Simulation summary

WC gives PtCoSi₂ in #99 a mean Fermi velocity ⟨vF⟩ of 3.544 10⁵ m/s.
GGA-PBEsol predicts that ZrTiPb₂O₆ in #123 has a theoretical energy band gap of 1.62 eV.
PBE+D3(BJ) gives CdCl2-type nickelous chloride (biaxially strained by -2% in the (0001) plane) a net spin moment of 0.67 Bohr magnetons per atom.
PET-OMat-S+D3(BJ) (machine-learned potential) gives SnPbCl₆ in #146 a modulus of rigidity (Hill average) of 5.13 GPa, an isotropic Young's modulus in the Voigt–Reuss–Hill (VRH) scheme of 13.53 GPa, an elastic stiffness c11 of 23.97 GPa, an elastic stiffness c12 of 13.73 GPa, an elastic stiffness c13 of 6.10 GPa and an elastic stiffness c33 of 16.67 GPa.